Computed values

- wurtzite GaN containing 25 at.% lanthanum relative to total cations, fully relaxed Ga36La12N48 supercell, one special quasi-random structure: r2SCAN+rVV10 volume per cation site 26.68 Å³, c/a ratio 1.603, mean internal parameter u 0.3815
- chd adsorbed on Si-terminated C49-TiSi2(021) (axes a < c < b), chd: 1,3-cyclohexadiene: detailed balance with unit sticking on r2SCAN+rVV10//rev-vdW-DF2 (remark: the same calculation in rev-vdW-DF2 missed its lab check on binding energies) log10 of the desorption rate constant in s⁻¹ (200 °C) 1.8, log10 of the desorption rate constant in s⁻¹ (300 °C) 4.6, log10 of the desorption rate constant in s⁻¹ (400 °C) 6.5